First-principles data

Q: What does r2SCAN give for Pb on Si's site in α-quartz SiO2 in P3221 (net spin 0 μB at charge 0 and 1 μB at charge -1)?
A: The mass-weighted displacement ΔQ between charge states 0 and -1 is 5.46 amu^½ Å and the ΔR_max between charge states 0 and -1 is 0.53 Å.

Task: estimate the r2SCAN result for Lu on Hf's site in HfO2 in Pca21 (net spin 2 μB at charge +1 and 1 μB at charge 0) (remark: the same atoms are lower as another defect; one charge would lose its carrier to a band).
Answer: mass-weighted displacement ΔQ between charge states +1 and 0 2.35 amu^½ Å and ΔR_max between charge states +1 and 0 0.11 Å

Task: estimate the r2SCAN result for Nb at a substitutional site in elemental silicon-I (net spin 0 μB at charge +1 and 1 μB at charge 0).
Answer: mass-weighted displacement ΔQ between charge states +1 and 0 9.54 amu^½ Å and ΔR_max between charge states +1 and 0 0.86 Å

Task: estimate the DD-r²SCAN result for Si-site Nb in 4H-carborundum in P63mc, #186 (on the quasi-cubic site of Si, net spin 0 μB at charge +1 and 1 μB at charge 0).
Answer: mass-weighted displacement ΔQ between charge states +1 and 0 1.05 amu^½ Å and ΔR_max between charge states +1 and 0 0.09 Å

Task: estimate the HSE06 result for the complex formed by the Ga vacancy and Ga-site Sn in alpha-gallium(III) nitride (net spin 1 μB at charge -1 and 0 μB at charge -2).
Answer: mass-weighted displacement ΔQ between charge states -1 and -2 1.65 amu^½ Å and ΔR_max between charge states -1 and -2 0.10 Å

Task: estimate the HISS result for an interstitial Au atom in α-aluminium oxide in R-3c, #167 (net spin 0 μB at charge +5 and 1 μB at charge +4) (remark: the same atoms are lower as another defect; one charge is never the lowest (negative U); an unsure charge correction).
Answer: mass-weighted displacement ΔQ between charge states +5 and +4 1.59 amu^½ Å and ΔR_max between charge states +5 and +4 0.19 Å

Task: estimate the r2SCAN result for N-site S in β-trisilicon tetranitride (on the N site with 3 Si neighbours at a mean 1.74 Å, net spin 0 μB at charge -1 and 1 μB at charge -2, in a metastable form at charge -1) (remark: it has rearranged away from the named sites; one charge is never the lowest (negative U)).
Answer: mass-weighted displacement ΔQ between charge states -1 and -2 3.75 amu^½ Å and ΔR_max between charge states -1 and -2 0.49 Å

Task: estimate the DD-r²SCAN result for Ga-site Mn in InGaZnO4 (indium gallium zinc oxide) in P2/m, #10 (with its cations ordered, net spin 3 μB at charge +1 and 4 μB at charge 0).
Answer: mass-weighted displacement ΔQ between charge states +1 and 0 3.02 amu^½ Å and ΔR_max between charge states +1 and 0 0.29 Å